First-principles data

## non-crystalline GeS₂, reaction S-S + HCl → S-Cl + H-S of one molecule with one S-S bond, at one 2.06 Å bond picked as typical, with the attacked S bonded to 1 S and 1 Ge, and the leaving S to 1 S and 1 Ge at an angle of 95° to the bond
PBE0-D3(BJ) on r2SCAN+rVV10 geometries results
remark: barely checked against measurements; a learned potential made the glass; other bonds change too; probably about 0.2 eV too low, to judge by coupled cluster on molecules; the highest of 2 saddles
energy of the activated complex relative to the free gas and the bare glass: 1.50 eV
ΔE‡ relative to the molecule's lowest minimum beside the bond: 1.70 eV

## baddeleyite (ZrO₂), complex of interstitial F and a Sr-for-Zr substitution (Fᵢ–Sr_Zr), charge -3, atom: F with 3 Zr at 2.23 to 2.80 Å, 8 O at 2.39 to 2.85 Å and 1 Sr at 2.49 Å, part of the defect
r2SCAN ΔSCF results
remark: such values missed their lab check, which had only other elements
F 1s XPS chemical shift vs. F on the O site (q = +1): -2.17 eV
F 1s BE shift due to initial-state effects, relative to the F-on-O defect at q = +1: -2.05 eV
core-hole screening contribution to the F 1s binding-energy shift with respect to substitutional F_O with charge +1: -0.12 eV

## amorphous Ga2O3, O atom (neighbours Ga at 1.85 Å (which has 4 O), Ga at 1.89 Å (5 O), Ga at 1.92 Å (5 O)), defect-free, quenched sample 6, 1 eV broadening, energy scale calibrated to ZnO's measured peak
LAK with a full core hole on r2SCAN geometries results
remark: not checked against measurements; a learned potential made the glass
O K-edge absorption cross section at the 1st of 4 peaks: 0.89 Mb
σ_peak (O K-edge, 2nd of 4 peaks): 0.78 Mb
maximum cross-section of the 3rd of 4 peaks in the O K-edge absorption spectrum: 0.92 Mb
peak absorption cross section σ_peak at the oxygen K edge (4th peak out of 4): 0.40 Mb

## HfSiO4 (I41/amd), Y on Hf's site next to interstitial H, in its lowest form at each charge
HSE results
remark: not checked against measurements
ΔV_rel (q = +1, E_F = E_V): 10.5 Å³
relaxation volume ΔV_rel of the +1 charge state, Fermi energy at the conduction band edge: 14.5 Å³

## w-AlN, complex of a missing Al atom and a Zr-for-Al substitution (v_Al–Zr_Al), charge -1, spin 1/2, about C1 symmetry, nucleus: N with 4 Al at 1.89 to 1.90 Å, 2.89 Å from the atom with the most spin, the lower in isotropic coupling's size of 2 such
r2SCAN on HSE06 geometries results
remark: in a test radical the isotropic part was over 25% off the all-electron value
a_iso(¹⁴N): 4.68 MHz
¹⁴N anisotropic hyperfine constant b (A∥ = a + 2b): 2.11 MHz

## perovskite-phase BaZrO₃ with 1 aluminum and 1 tantalum co-substituted for zirconium in every 8 formula units, lowest arrangement found, stress-free, space group Pm-3m, pseudocubic axes a ≤ b ≤ c
GGA-PBEsol results
remark: not checked against measurements; its symmetry isn't settled
a: 4.133 angstrom
lattice parameter b: 4.133 angstrom
lattice parameter c: 4.133 angstrom
V_cell/Z: 70.61 Å³
mean interoctahedral B–X–B bond angle: 180.0 deg

## amorphous In-Zn oxide (In:Zn = 2:1), Zn atom (bonded to 4 O; 3.86 Å from the defect) at an O vacancy (charge 0; the missing O was bonded to 4 In; nearest metals In at 1.4 Å, In at 2.0 Å, In at 2.4 Å, In at 2.8 Å and Zn at 3.7 Å)
r²SCAN results
remark: not checked against measurements; a learned potential made the glass; with the core hole its sign may differ
initial-state chemical shift of the Zn 1s binding energy from its mean in the defect-free film: -0.22 eV
ΔE_B(Zn 1s, initial state) with respect to the same site in the defect-free cell: -0.03 eV

## α-cristobalite SiO₂(101) with a single-silanol density of 4.9 nm⁻², band of the bend of OH bonded to Si (mixed with the Si-O stretch of OH bonded to Si; motion of the slab's own bonds; 6 modes per cell) at the reacting site after the step O-SiMe3* + WF6 → O-WF5* + SiMe3F (earlier: SiMe3(NMe2) binds at O-H and loses NMe2 as HNMe2), 1.6 nm² cell
rev-vdW-DF2 results
remark: such values missed their lab check in r2SCAN+rVV10; the product may have lower forms
mean harmonic wavenumber weighted by IR intensity: 863 1/cm

## orthorhombic Sb₂Se₃, interstitial Ta (Taᵢ)
r2SCAN+rVV10 results
remark: the spin is unsure; a lower state may be missing; the guest may have taken a host atom's site; this charge state isn't settled
local magnetic moment on the Ta atom in charge state +2, within its PAW sphere: 0.43 Bohr magnetons

## P-4m2 InAlP₂ doped with 1.4×10²¹ cm⁻³ C (12.5% of the In sites), ordered alloy, periodic array of neutral dopants, at the undoped r2SCAN lattice, site symmetry m
r²SCAN results
remark: not checked against measurements; another form is close in energy, and other methods may prefer it
average C nearest-neighbor distance: 2.168 angstrom
shortest C nearest-neighbor distance: 1.884 angstrom
largest distance from C to a nearest neighbor: 3.001 angstrom
C off-center displacement: 0.62 angstrom
mag. moment/dopant: 1 Bohr magnetons
mean bond distance between the atom to be replaced and its first neighbours in the perfect host crystal: 2.538 angstrom

## rhombohedral Pb₂ZrTiO₆ (R3m), interstitial K (Kᵢ)
DD-RSH-CAM results
remark: this charge state isn't settled
d_NN(K–O) at q = +1: 2.37 angstrom
d_NN(K–O) at q = 0: 2.39 angstrom
d_NN(K–O) at q = -3: 2.52 angstrom

## alpha-Al₂O₃, Ni-for-Al substitution (Ni_Al), charge 0, spin 1/2, about C1 symmetry, nucleus: O with 1 Ni at 1.87 Å and 3 Al at 1.87 to 2.00 Å, 1.87 Å from the atom with the most spin
HSE results
p contribution to the site's PAW-sphere spin magnetisation: -0.035 electrons

## non-polar orthorhombic (Pbcn) HfO2 with La on 6.25% of the cation sites and compensating vacancies on 1.56% of the O sites, with the dopants filling adjacent cation planes in turn, normal to the polar phase's b axis, stress-free, Hf30La2O63 cell
r2SCAN+rVV10 results
cell volume normalized per cation site: 36.38 Å³

## HfZrO₄ (Pc), complex of interstitial H and a La-for-Zr substitution (Hᵢ–La_Zr), polar orthorhombic phase, Hf and Zr in alternate (001) planes, charge +1, spin 1/2, about C1 symmetry, nucleus: Hf with 7 O at 2.02 to 2.34 Å, 2.08 Å from the atom with the most spin
HSE results
remark: a lower, rearranged state exists; the isotropic part lacks core polarization
smallest-magnitude principal value of the ¹⁷⁷Hf hyperfine tensor: -23.1 MHz
¹⁷⁷Hf A-tensor eigenvalue of intermediate magnitude: -24.0 MHz
largest-magnitude principal value of the ¹⁷⁷Hf hyperfine tensor: -26.5 MHz

## amorphous In-Zn oxide (In:Zn = 1:5), Zn atom (neighbours O at 1.94, 1.97, 1.97 and 1.99 Å; nearest metal Zn at 2.76 Å; 2.33 Å from the defect) at interstitial H (charge +1; as a hydroxyl; nearest metals Zn at 2.3 Å, Zn at 2.3 Å, Zn at 2.6 Å, Zn at 2.6 Å and Zn at 2.7 Å)
HSE06 ΔSCF on r2SCAN geometries results
remark: not checked against measurements; a learned potential made the glass; without the cell's charged background, about 0.2 eV higher per unit of positive charge
ΔE_B(Zn 2p) with respect to the pristine-film Zn average: -0.23 eV

## β-Si₃N₄ (P6₃/m), complex of a Hf-for-Si substitution and a C-for-Si substitution (Hf_Si–C_Si), net spin 1 μB at charge +1 and 0 μB at charge 0, in a metastable form at charge 0
HISS results
remark: this method missed its lab check
(0/+) charge transition level above the VBM: 1.57 eV
(0/+) charge transition level below the CBM: 5.05 eV